When Pd2Si2Tb (001) (space group I4/mmm) (half a plane of Si termination above Tb and, on the other side, half a plane of Si termination above 2 Pd) is calculated with r2SCAN, the mean surface energy is 1.64 J/m² and the mean tensile surface stress averaged over directions is 1.3 N/m.
When a (001) slab of alpha-C2SH (Ca2H2O5Si) (Ca termination above O) is calculated with r2SCAN, the filled surface states above valence top is 0.46 eV, the empty surface states below conduction bottom is 0.66 eV and the tensile surface stress averaged over directions is 1.6 N/m.
We ran HSE06 on the (100) surface of Mg6Bi2PN (space group Fm-3m) (ending in half a plane of Bi over Mg, from the bulk band edges) and found that its ionization potential is 4.46 eV.
When a random substitutional alloy of CaTi0.875V0.125O3 (space group Pnma) is calculated with r2SCAN+U, the mean sizes of spin moments in atomic spheres (V) is 0.77 μB.
When a substitutional calcium impurity at the yttrium site (Ca_{Y}) in high-temperature B3H12Y (in equilibrium with the phases into which the crystal would decompose) is calculated with r2SCAN with HSE06 band edges, the formation energy with Fermi level at valence band top (charge +1) is 1.06 eV and the formation energy with Fermi level at valence band top (charge -1) is 6.62 eV.
We ran r2SCAN with HSE06 band edges on a substitutional nitrogen impurity at the antimony site (N_{Sb}) in half-Heusler RuSbV (space group F-43m) (in the growth that favours it most) and found that its formation energy with Fermi level in mid gap is 6.26 eV.
When schafarzikite-type NiO4Sb2 (100) (SbO2 (out of Sb2O2) termination above Sb (out of Sb2O2) and O, from the bulk band edges) is calculated with HSE06, the ionization potential is 7.21 eV.
When a random substitutional alloy of Ba0.509Pb0.491S (space group Fm-3m) is calculated with r2SCAN+rVV10, the energy of formation is -1.56 eV per atom.
When migration of the N_{O}–V_{O} pair in Al2O3 (θ-phase, 1- charge state) is calculated with RPA+ on r2SCAN's orbitals (remark: At the highest saddle the closed shell isn't the lowest electronic state; this method missed its lab check), the migration barrier (along [0 1 0]) is 4.82 eV.
We ran r2SCAN on IrSSb (010) (space group Pca21) (S termination above Ir) and found that its surface energy is 0.88 J/m².
When a nitrogen interstitial defect (N_{i}) in anatase (O2Ti) is calculated with r2SCAN with HSE06 band edges, the unpaired electrons (charge +5) is 0.00, the unpaired electrons (charge +3) is 0.00, the unpaired electrons (charge +2) is 1, the unpaired electrons (charge +1) is 0.00 and the unpaired electrons (charge -1) is 0.00.
We ran r2SCAN on the (0001) surface of MgBe2N2 (space group P-3m1) (ending in Be over N, from the bulk band edges) and found that its electron affinity is -0.22 eV.
When H3KLi2O3 (001) (space group P21/m) (H termination above O) is calculated with r2SCAN+rVV10, the outer atoms move out from slab middle (H) is 0.12 Å.
When Sb2Ti (110) (space group I4/mcm) (half a plane of Sb termination above Sb) is calculated with r2SCAN, the tensile surface stress averaged over directions is 2.0 N/m.
When interstitial Se in Al2Se3 (space group Cc) is calculated with r2SCAN with HSE06 band edges (remark: further charges may be stable), the transition level above valence band (0/-2) is 1.74 eV and the transition level below conduction band (0/-2) is 1.15 eV.
When Cl on O's site next to S on O's site in β-Ga2O3 (space group C2/m) is calculated with HSE06 (remark: shallow levels aren't counted), the lowest stable charge is 1 e.
We ran r2SCAN on AgCr4InSe8 (110) (space group F-43m) (half a plane of Se termination above Cr, from the bulk band edges) and found that its electron affinity is 4.95 eV.
We ran HSE06 on a substitutional terbium impurity at the cadmium site (Tb_{Cd}) in CdMg2Te3 (space group Cc) (remark: 4f levels left out) and found that its transition level above valence band (+1/-1) is 2.42 eV and its transition level below conduction band (+1/-1) is 0.29 eV.
We ran r2SCAN on a neutral silver monovacancy (V_{Ag}) in Ag5BaIn (space group Pnma) (site 4c at 0.43 0.25 0.6, Ag-rich) and found that its defect formation energy is 0.42 eV.
When ordered ZnSn0.5Si0.5P2 (101) (space group I-4) (half a plane of Zn termination above P, from the bulk band edges) is calculated with HSE06, the electron affinity is 3.47 eV.
We ran r2SCAN on InNi4Zr (110) (space group F-43m) (ZrNi2In termination above 2 Ni) and found that its work function is 4.07 eV.
We ran r2SCAN+U on a neutral Lu vacancy in LuVO3 (space group Pnma) (Lu-rich) and found that its change of net moment is -3 μB.
We ran r2SCAN with HSE06 band edges on a substitutional oxygen impurity at the fluorine site (O_{F}) in CaF2 (space group Pnma) (site 4c at 0.48 0.25 0.84) and found that its transition level above valence band (+2/+1) is 1.03 eV, its transition level below conduction band (+2/+1) is 8.99 eV, its transition level above valence band (+1/0) is 1.71 eV, its transition level below conduction band (+1/0) is 8.31 eV, its transition level above valence band (0/-1) is 4.25 eV and its transition level below conduction band (0/-1) is 5.77 eV.
When a substitutional aluminum impurity at the magnesium site (Al_{Mg}) in InMg2N4Sb (space group Pmn21) is calculated with HSE06, the transition level above valence band (+1/0) is 2.21 eV and the transition level below conduction band (+1/0) is 0.03 eV.